According to transition-state theory on r2SCAN+rVV10, the reaction Si-H* + HfCpCl3 → Si-Cl* + HfH(C5H5)Cl2 (HfCpCl3 = trichloro(cyclopentadienyl)hafnium) on Si(100)-(2×1), with one H on each dimer atom (1.18 nm² cell, gas at 10 Pa) (remark: this method missed its lab check on sticking probabilities) has a log10 of the net rate per site in s⁻¹, ignoring competing reactions (150 °C) of -11.2, a log10 of the net rate per site in s⁻¹, ignoring competing reactions (250 °C) of -9.4, a log10 of the net rate per site in s⁻¹, ignoring competing reactions (350 °C) of -8.1 and a log10 of the net rate per site in s⁻¹, ignoring competing reactions (450 °C) of -7.2.